DFT results

When a free-standing 2D crystal of SnZrS₄ in C2/m, no. 12 (thickness of 2 layers) is calculated with LDA (remark: doubtful), the work function φ is 6.6 eV.
We ran r2SCAN+D3(BJ) on ordered Na₀.₅Li₀.₅C in Imm2, no. 44 and found that its average high-frequency dielectric constant is 2.711 and its isotropically averaged refractive index n(λ → ∞) is 1.646.
When Ge2SiN4 in P21/m is calculated with r²SCAN, the unit cell dimension a is 7.877 Å, the lattice parameter b is 3.020 Å, the lattice parameter c is 7.901 Å and the cell angle beta (conventional cell) is 119.6 deg.
We ran r²SCAN on WGeSi in Cm, no. 8 and found that its DOS near EF (about ±0.4 eV) is 0.150 states/eV per atom.
We ran r²SCAN on ordered Cs₀.₈₇₅K₀.₁₂₅F in Fm3̄m, no. 225 (remark: doubtful) and found that its hole eff. mass (directional harmonic avg.) is 1.911 mₑ.
We ran GGA-PBEsol on a slab model of the (111) surface of PtFe₃ (slab thickness of about 9 Å) and found that its work function φ is 4.9 eV.
We ran GGA-PBE on ZnMg₅Si₂O₁₀ in C2/m, no. 12 and found that its computed band-gap energy is 3.1 eV.
When a neutral N vacancy in rock-salt ZrN in Fm-3m (32-atom cell, N-rich) is calculated with LDA (remark: doubtful: it includes the strain energy of another functional's geometry), the formation energy E_f is 4.0 eV.